First-principles data

In the lab, ZrFe2 (Fd-3m) shows a = 7.065 Å (C15).
Task: estimate the LAK result for C15 ZrFe2.
Answer: lattice constant a 7.289 Å

Q: What does vdW-DF3-opt2 give for Cr2AlC MAX phase (space group P63/mmc) (remark: in its own antiferromagnetic order)?
A: The magnetic moment is 0.00 μB per atom.

Q: What does r²SCANh give for Cd2SiO4 (space group Fddd)?
A: The isotropic shear modulus is 47.0 GPa, the isotropic Young's modulus is 126 GPa, the isotropic Poisson's ratio is 0.342, the elastic constant C11 is 200 GPa, the elastic constant C12 is 70.0 GPa and the elastic constant C13 is 140 GPa.

Task: estimate the r2SCAN result for D022 niobium trialuminide.
Answer: formation energy -0.48 eV per atom